Calculated properties

## substitutional N at the O site in low-density amorphous InGaZnO4 (ρ = 5.24 g/cm³), threefold O site in the pristine host, with Ga at 1.82 Å, Zn at 1.90 Å and In at 2.11 Å
HISS results
remark: a learned potential made the glass; not checked against measurements, and a related check on crystals missed; a single hole may be bound too weakly; one site in one model
(+/0) charge transition level below the CBM: 2.10 eV
(+/0) charge transition level above the VBM: 1.45 eV

## wet-etch step in which aqueous HF2⁻ breaks the Ge-Si bond of the SiGe cluster model Ge(SiH3)F2-SiH3, plus 3 explicit H2O, etchant conc. 1 M, proceeding associatively
LC-ωPBE-D3(BJ)/SMD//B3LYP-D4 results
remark: this method missed its lab check
Gibbs free energy of the reactant complex relative to the separated reactants at 25 °C: 16.7 kJ/mol
G(TS1) − ΣG(isolated reactants) at 25 °C (Ge–O bond formation and 2 H transfers): 59.0 kJ/mol
Gibbs free energy of the first intermediate (adduct) relative to the separated reactants at 25 °C: 40.7 kJ/mol
Gibbs energy of the second transition state relative to the separated reactants (Ge-F forms, Ge-O breaks and H transfer, 25 °C): 64.2 kJ/mol
ΔG(IM2) relative to isolated reactants (adduct, T = 25 °C): 16.1 kJ/mol
ΔG‡ of TS3 for Ge–F formation with H transfer at 25 °C, measured from the separated reactants: 91.7 kJ/mol

## saddle point of the gas-phase SiCl(CH3)3 + SiH(NH2)3 → SiH(CH3)3 + SiCl(NH2)3 reaction, singlet path; second reactant: a molecular model of a hydride on nitride; surface modeled: silicon nitride
ωB97X-D3(BJ) results
absolute frequency of the imaginary mode: 132 cm-1
Si-Si bond length for the extra bond linking the two reactants: 3.02 angstrom
Mayer bond order (MBO) of the additional Si···Si interaction between the reactants: 0.16
sum of Hirshfeld charges on the atoms of the first reactant: -0.13 e

## clean surface of amorphous Al2O3, reaction Al* + MoF6(g) → [1 Mo in Al's place, with 3 F adsorbed]* + AlF3(g) at a top Al atom (originally bonded to 3 O), simulation cell with a 1.11 nm² cross-section parallel to the surface
RPBE//r2SCAN+rVV10 results
remark: not checked against measurements; one patch of a glass that a learned potential made
ΔE_conv: -3.34 eV

## the aqueous cleavage of the Si-O bond of Si(OSiH3)(OH)2-OSiH3 (a cluster model of SiO2) by HF2⁻, 3 further explicit waters, etchant at 1 mol/L, associative path
DLPNO-CCSD(T)/CBS//B3LYP-D4 plus ωB97M-V/SMD solvation results
remark: this method missed its lab check; in ωB97M-V/SMD it lies below a neighboring minimum, so is no barrier from that side; the vibrations don't confirm a saddle
G_rel of the 2nd TS (H transfer, 25 °C, reference: reactants at infinite separation): 37.7 kJ/mol

## TiSi2 in Fddd, free-standing 1.07 nm thick (001) film, a < b < c, 5 atomic layers thick, T = 300 K, transport along [100]
RPBE on rescaled r2SCAN geometries results
remark: not checked against measurements; functionals differ widely on its moments
width-normalized ballistic conductance: 6.44 G₀/nm
area-normalized ballistic conductance: 0.464 ×10¹⁵ S/m²
per-area ballistic conductance ratio (G/A)/(G/A)_bulk: 0.701
fraction of bulk conductivity at the same constant scattering time: 0.450

## an O vacancy near the interface of amorphous Al2O3 on amorphous InGaZn4O7, 0.7 Å into the amorphous Al2O3 from interface 1, total charge +1, reaction: H in the O vacancy → the vacancy + H on a nearby anion
r2SCAN + transition-state theory with a kT/h prefactor results
remark: one path at one site in one model; the products have a lower arrangement; not checked against measurements
log10 k_−1 (k_−1 in s⁻¹, reverse step, ZPE-corrected) at 125 °C: 5.1
log10 k_−1 (k_−1 in s⁻¹, reverse step, ZPE-corrected) at 400 °C: 8.5

## Ce-doped m-HfO2 (P21/c), 12.5 cat% Ce, 0 GPa, Hf28Ce4O64 quasirandom supercell, single configuration
r²SCAN results
remark: not checked against measurements
average high-frequency dielectric constant ε∞: 4.80